Simulation summary

Ti5WCu4 [P4/mmm]
functional: DFT-PBEsol
volume: 14 Å³ per atom

AgTlSiSe4 [#82]
functional: DFT-r2SCAN
volume: 26 Å³ per atom

elemental fluorine (F) [#87], pressure: 8 GPa
functional: r2SCAN+D3(BJ)
volume: 11 Å³ per atom

NbRe2S4Se2 [#156]
functional: r2SCAN+D3(BJ)
volume: 20 Å³ per atom

Os2Al3Ga [C2]
functional: vdW-DF3-opt1
volume: 14 Å³ per atom

Y2Zn2Tl [#127]
functional: DFT-r2SCAN
volume: 23 Å³ per atom

Ta7Co6 [#166], pressure: 1.5 GPa
functional: DFT-PBEsol
volume: 14 Å³ per atom

Cd5Hg3S8 [#156], +1.6% isotropic strain within the (11-20) plane
functional: PET-OMat-S+D3(BJ) (machine-learned potential)
volume: 26 Å³ per atom

W2FeB2 [#127]
functional: SevenNet-0 (machine-learned potential)
volume: 11 Å³ per atom

SrCaO2 [#164]
functional: MACE-MPA-0 (machine-learned potential)
volume: 16 Å³ per atom

NbAg3 [#129], uniaxial strain ε = -1% along [001]
functional: DFT-r2SCAN
volume: 17 Å³ per atom

Cd5Hg3Se6Te2 [#160], uniaxial strain ε = +0.75% along [1-100]
functional: MACE-MPA-0 (machine-learned potential)
volume: 32 Å³ per atom